First-principles data

## double perovskite MoLa2LiO6
hybrid DFT (HSE06) results
largest atomic moment: 0.48 μB
magnetisation: 0.09 T
lead of parallel spins over the best other order: 2 meV per magnetic atom

## orthorhombic SnHf3N(130) slab (space group Cmcm)
DFT (r2SCAN) results
work function: 3.97 eV